AgCu₃Pd₂O₆ [Pmna, #53]
functional: r²SCAN
mass per unit volume: 7.07 g/cc
decomposition energy (negative if stable): 25 meV atom⁻¹
energy of cohesion: 3.94 eV/atom

V3W6Mo2 [C2/m]
functional: r²SCAN
mass per unit volume: 14.45 g/cc
decomposition energy (negative if stable): 14 meV atom⁻¹
energy of cohesion: 6.73 eV/atom
electronic DOS g(EF): 0.42 per eV per atom

K₄RuSn₄ [P4/mcc, #124]
functional: r²SCAN
mass per unit volume: 3.75 g/cc
decomposition energy (negative if stable): 165 meV atom⁻¹
energy of cohesion: 2.69 eV/atom
electronic DOS g(EF): 0.22 per eV per atom

ordered Sn₀.₅Ge₀.₅Te₀.₅Se₀.₅ [R3m, #160]
functional: r2SCAN+rVV10
mass per unit volume: 6.01 g/cc
decomposition energy (negative if stable): 46 meV atom⁻¹
energy of cohesion: 3.41 eV/atom

K2NaSbSeS3 [Cm]
functional: r2SCAN+rVV10
mass per unit volume: 3.07 g/cc
decomposition energy (negative if stable): 1 meV atom⁻¹
energy of cohesion: 3.24 eV/atom

ordered Ba₀.₅Ca₀.₅Al₄ [P4/mmm, #123]
functional: r²SCAN
mass per unit volume: 2.93 g/cc
decomposition energy (negative if stable): 9 meV atom⁻¹
energy of cohesion: 3.53 eV/atom
electronic DOS g(EF): 0.26 per eV per atom

AgHgInS₃ [C222₁, #20]
functional: r2SCAN+rVV10
mass per unit volume: 5.93 g/cc
decomposition energy (negative if stable): 15 meV atom⁻¹
energy of cohesion: 3.07 eV/atom

CrF₂ [P2₁/c, #14]
functional: r²SCAN
mass per unit volume: 3.82 g/cc
energy of cohesion: 4.45 eV/atom
experiment: density 3.79 g/cm³ (monoclinic), cohesive energy 4.75 eV per atom (heats of formation)

LaY3Rh3PtSbTe3 [Amm2]
functional: r²SCAN
mass per unit volume: 8.18 g/cc
decomposition energy (negative if stable): 42 meV atom⁻¹
energy of cohesion: 5.23 eV/atom

Na₃C₆S [Immm, #71]
functional: GGA-PBEsol
mass per unit volume: 2.27 g/cc
electronic DOS g(EF): 0.19 per eV per atom

Cu4SiS5 [I-4]
functional: r²SCAN
mass per unit volume: 4.22 g/cc
decomposition energy (negative if stable): 0 meV atom⁻¹
energy of cohesion: 3.99 eV/atom
electronic DOS g(EF): 0.61 per eV per atom

Cs4KNiO4 [Pbca]
functional: r2SCAN+U
mass per unit volume: 4.49 g/cc
decomposition energy (negative if stable): 17 meV atom⁻¹